Calculated properties

HSE06 on r²SCAN geometries run on In-Ga-O in the amorphous phase (In:Ga at. ratio 3:1), O atom (bonded to 2 In and 1 Ga at 1.82 to 2.08 Å), sample 7, generated by quenching, no defect introduced (remark: such values missed their lab check; a learned potential made the glass) finished: quadrupole coupling C_Q of ¹⁷O = 5.92 MHz
r²SCAN ΔSCF run on low-density amorphous InGaZnO4 (4.75 g/cm³), nearest metal to an H on metal at an O vacancy holding one H (charge -1; with two electrons trapped on metals) (remark: not checked against measurements; a learned potential made the glass; without the cell's charged background, about 0.2 eV higher per unit of positive charge; some sites may ionize in a larger cell; most sites are probably less stable than at charge +1) finished: core-level Zn 2p binding-energy shift (relative to its element's mean in the defect-free film, mean over 5 sites where that is Zn) = -0.13 eV, core-level Zn 2p binding-energy shift (relative to its element's mean in the defect-free film, lowest of 5 sites where that is Zn) = -0.75 eV, core-level Zn 2p binding-energy shift (relative to its element's mean in the defect-free film, highest of 5 sites where that is Zn) = 0.33 eV
ωB97X-D3(BJ) run on the transition state of the gas-phase ligand exchange Ni(dmap)2 + SiH(CH3)3 → NiH(dmap) + Si(CH3)3(OCH(CH2N(CH3)2)(CH3)), triplet path; dmap: 1-dimethylamino-2-propoxide finished: Ni-O distance (breaking bond) = 1.99 Å, Ni-O Mayer bond order (breaking bond) = 0.73, Si-H distance (breaking bond) = 1.56 Å, Si-H Mayer bond order (breaking bond) = 0.64, Ni-H distance (forming bond) = 1.71 Å, Ni-H Mayer bond order (forming bond) = 0.34
r²SCAN with HSE06 band edges run on ordered Ga0.125Al0.875N [#8], substitutional Pt impurity at the Ga site (PtGa), ordered alloy (remark: such peaks were too low in GaN) finished: emission peak if radiative (hole capture at charge -1) = 2.27 eV